PBEsol on HSE06 geometries gives a pair made of As on the Ga site and H in an interstitial position in gallium(III) arsenide (charge 0, spin 1/2, about C3v symmetry, nucleus: As with 3 Ga at 2.43 Å, 4.06 Å from the atom with the most spin) (remark: this charge is never the stable one; rough, as it's sensitive to the k-mesh) a quadrupole coupling eQVzz/h of ⁷⁵As of -20.4 MHz.